At the r2SCAN level, RhPdSn (space group P6₃/mmc, no. 194) shows a colour CIELAB (L*) of 76, a colour CIELAB (a*) of 0.00, a colour CIELAB (b*) of 4 and a colour CIELAB (C*) of 4.
According to r2SCAN, TiCo₃H (space group Pm3̄m, no. 221) has a colour CIELAB (L*) of 86, a colour CIELAB (a*) of -4, a colour CIELAB (b*) of 2 and a colour CIELAB (C*) of 5.
According to r2SCAN, Ca₂MgSi₂ (space group P4/mbm, no. 127) has a colour CIELAB (L*) of 66, a colour CIELAB (a*) of 3, a colour CIELAB (b*) of -11 and a colour CIELAB (C*) of 11.
At the r2SCAN level, W₄Rh₅Cu (space group Pmmm, no. 47) shows a colour CIELAB (L*) of 83, a colour CIELAB (a*) of 1, a colour CIELAB (b*) of 1 and a colour CIELAB (C*) of 1.